Computed values

3R-CuInO₂, Pd(Cu), 1 in every 7 substituted by PBEsol → substitution energy E_sub 1.1 eV
Pb₂SeS [P4/nmm], Sb(Pb) (next to 1 S and 5 Se), 1 in every 16 substituted by r2SCAN → lattice constant a 4.296 Å, c-axis length 12.10 Å, average distance from the impurity site to the 6 nearest atoms 2.937 Å, volumetric strain based on volume per atom -0.724 %
Ag₉Cu₃Sn₄ [Pm], Ge(Sn) (site 4 of 4), 1 in every 8 substituted by r2SCAN → lattice constant a 5.916 Å, length of lattice vector b 4.668 Å, c-axis length 10.15 Å, average distance from the impurity site to the 12 nearest atoms 2.932 Å, volumetric strain based on volume per atom -0.974 %
AgBiOSe [P4/nmm] by r2SCAN → formation energy per atom -0.7 eV atom⁻¹
Hf3Zr6Ti3Fe2Se4 [P31m] by PBEsol → mean density of states in a window of roughly ±0.4 eV centred on EF 0.804 states/eV per atom, ΔH_mix relative to Hf₃Zr₃FeSe₂ (P31m) and Zr₃Ti₃FeSe₂ (P31m) 30.17 meV atom⁻¹
Ti₃Ir₂CoIn₂Al [Amm2] by PBEsol → density 10.02 g/cm3, mean nearest-neighbour (NN) spacing 2.558 Å, lattice constant a 2.998 Å, length of lattice vector b 12.61 Å, c-axis length 7.392 Å, average bond length from In to its 12 closest atoms 2.875 Å
KIrF₆(112̄0) surface [R3̄m], 3.8 Å thick film by r2SCAN → electron affinity (EA) 6.7 eV
TiO [Fm-3m] by GW (G₀W₀@PBEsol) → calculated band gap Eg 0.0 eV